crystal, space group, case, method, remark, electron effective mass [m_e]
Sc3Al2N5, "I-4m2, No. 119", lattice parameters set to Sc3Ga2N5 values, DFT-r2SCAN, -, 0.91
C6H8O4, "P1, No. 1", at 4 GPa, HISS, doubtful, 2.07
MgZn2InGaO6, "Pm, No. 6", +1.5% (001) biaxial strain, DFT-r2SCAN, -, 0.23
GaAl7P2As6, Pm, +1% biaxial strain in the (100) plane, DFT (LDA), -, 0.28
CsSbSeTe, "R3m, No. 160", -, DFT-r2SCAN, -, 0.17
YSc2InN4, "Cm, No. 8", -, SOGGA11, -, 0.42
Li2BaGeO4, "I-42m, No. 121", -, DFT-PBEsol, -, 0.46
Sr4Hf3O10, "I4/mmm, No. 139", at 15 GPa, TASK, -, 0.49
Cs2Na2HgSb2, R-3m, -, DFT-HSE06, -, 0.27
Ga4AlAs5, "I-4, No. 82", "+1.5% (001) biaxial strain, out-of-plane dimension fixed", DFT-r2SCAN, -, 0.06
BaAlBO3F2, "P63/m, No. 176", -, DFT (LDA), -, 0.45
Ce2HfO6, P-3m1, -1% uniaxial strain along [0001], DFT (LDA), doubtful, 3.86
Cs4RbCuSb2, "R-3m, No. 166", "+2% [1-100] uniaxial strain, lateral dimensions fixed", DFT-PBEsol, -, 0.19
Ba2AuS2Br, R-3m, -, DFT (LDA), -, 0.62
C10H4Br4N2, Cc, at 2 GPa, r²SCAN+D3(BJ)-ATM, -, 2.57
Zr2N2O, "I4/mmm, No. 139", +2% (100) biaxial strain, GLLB-SC, doubtful, 0.45